We ran PBE on the (010) surface of TiO2 (titania) (Pnma, orthorhombic) (5.7 Å slab) and found that its mean distance to the nearest neighbour is 1.822 Å, its distance between the film's outermost nuclei is 5.033 Å and its shortest distance between two atoms is 1.815 Å.
We ran SCAN on neutral V_Ta in ordered Nb0.5Ta0.5TiSi2 (Pmmm, orthorhombic) (32-atom host supercell, chemical potentials taken from the elemental phases) (remark: doubtful: it includes the strain energy of another functional's geometry) and found that its formation energy is 2.12 eV.
We ran PBE on the (10-11) surface of rhombohedral bismuth (R-3m, rhombohedral) (11.3 Å slab) and found that its mean distance to the nearest neighbour is 3.125 Å, its distance between the film's outermost nuclei is 9.434 Å and its shortest distance between two atoms is 3.123 Å.
We ran r²SCAN on neutral V_Co in layered lithium cobaltate (28 atoms per supercell) and found that its net spin moment of the cell is 3 μB and its largest spin moment on one atom is 0.326 μB.
We ran HSE06@PBE on the (001) surface of Na4SnS4 (sodium tetrathiostannate) (P-421c, tetragonal) (10.5 Å slab) and found that its electron affinity is 3.61 eV.
We ran PW91 on the (100) surface of AlIn2As2Sb (Imm2, orthorhombic) (8.5 Å slab) and found that its ionization energy is 4.89 eV.
We ran PBEsol on Sr4Se3S (Pm-3m) and found that its hole mass (harmonic mean over directions) is 0.415 m_e, its shear modulus (Hill average) is 30.45 GPa, its Young's modulus (Hill average) is 75.16 GPa, its highest zone-centre vibration of the computed cell is 165.1 cm⁻¹, its energy of mixing from SrSe and SrS in the Fm-3m structure is 10.31 meV/atom and its Poisson's ratio (Hill average) is 0.234.
When neutral V_W in tetragonal tungsten disilicide (I4/mmm, tetragonal) (27-atom cell, Si-rich growth conditions) is calculated with PET-OMAD-S (machine-learned potential), the formation energy is 2.09 eV.
We ran PBE on a sheet of WSnS4 and found that its lattice constant a is 3.354 Å, its lattice constant b is 6.385 Å, its mean distance to the nearest neighbour is 2.455 Å, its height between the outermost atoms is 3.138 Å and its mean distance from W to its 6 nearest neighbours is 2.426 Å.
When the (11-20) surface of ordered Ba0.5Sr0.5O (R-3m, rhombohedral) (3.8 Å slab) is calculated with vdW-DF-cx (remark: doubtful: it includes the strain energy of another functional's geometry), the surface energy is 0.93 J/m².
When the (010) surface of GdScSi2 (Amm2) (12.5 Å film) is calculated with PBE, the density of states within about 0.2 eV of the Fermi level is 0.834 states/eV per atom, the spin polarisation near the Fermi level is -16.20 % and the largest spin moment on one atom is 7.029 μB.
When Cd3HgSb4S8Cl4 (Pm) is calculated with PBEsol+D3 (remark: doubtful: it includes the strain energy of another functional's geometry), the energy of mixing from CdSbS2Cl and HgSbS2Cl in the Pnma structure is -0.137 meV/atom.